First-principles data

* Fe3Ge2 (P-6m2), (11-20)-oriented surface, film thickness 7.9 Å: r2SCAN meta-GGA N(E) within ~0.2 eV of E_F 0.672 states/eV per atom, spin polarisation of the electronic states near the Fermi level -33.71 %, largest on-site spin moment 2.732 μB
* ordered Sn0.75Si0.25O2 (R-3), substitutional F on the O site (next to 3 Sn), 1/16 substitution: GGA-PBE a-axis lattice constant 7.198 Å, length of lattice vector c 8.949 Å, mean dopant-site bond length (CN = 3) 2.233 Å, relative variation of the volume per atom 7.052 %
* Ge4H, sheet, with F for the outermost H: GGA-PBEsol calculated lowest direct band-gap energy E_dir 0.196 eV
* ordered In0.75Ga0.25Te0.5Se0.5 (P3m1), neutral missing Ga atom, vs. pure elements, 32 atoms/cell: r2SCAN meta-GGA (remark: doubtful: it includes the strain energy of another functional's geometry) energy of formation 2.22 eV
* Cs2AgVO4 (Cmc2_1): PET-OMAD-S+D3(BJ) (machine-learned potential) highest Γ-point phonon frequency of the simulation cell 827.3 1/cm
* Ti2GaSeS2 (C2): MACE-MPA-0 (machine-learned potential) V/N 16.8 Å^3/atom
* ordered Mg0.5Zn0.5Br2 (P2/m), two-dimensional (2D) nanosheet, number of layers: 2: PBE+D3(BJ) cleaving energy 0.22 J m⁻²
* Li6CdTl5 (P3m1), substitutional Al on the Li site (site 6 of 6), doped with 4.17% aluminum: WC N(E) within ~0.4 eV of E_F 0.342 states/eV per atom
* GaAl5N6 (R3), neutral antisite Ga on the Al sublattice (site 3 of 3), 48-atom supercell: PW91 calculated largest eigenvalue gap in the neighborhood of the Fermi level 3.518 eV, calculated electronic gap between occupied and empty levels 3.518 eV
* WMoP2As2 (Cm), Te substituting for As (5-fold site), 12.5% Te: r2SCAN meta-GGA N(E) within ~0.4 eV of E_F 0.240 states/eV per atom
* ordered Zr0.5Ti0.5O2 (C2/m), (1 0 0)-oriented surface, film thickness 10.1 Å: GGA-PBE conduction band minimum below the vacuum level 3.99 eV
* LaYV2O8 (I-4m2): GGA-PBEsol (remark: doubtful) harmonic average of the effective mass of holes over crystal directions 1.510 m₀
* C15 ZrV2: RPBE N(E) within ~0.4 eV of E_F 1.841 states/eV per atom
* α-quartz SiO2 (P3221), Ge substituting for Si, 1 in 9: r2SCAN meta-GGA calculated largest eigenvalue gap in the neighborhood of the Fermi level 6.196 eV, calculated electronic gap between occupied and empty levels 6.196 eV; vs experiment: undoped SiO2 (quartz, P3121): band gap 9.0 eV (approximate)
* Al2CTe (R3m), (11-20)-oriented surface, film thickness 10.8 Å: PBE0 conduction band minimum below the vacuum level 3.39 eV
* hexagonal close-packed lutetium, (0001)-oriented surface, film thickness 16.4 Å: GGA-PBE γ_surf 1.15 J m⁻²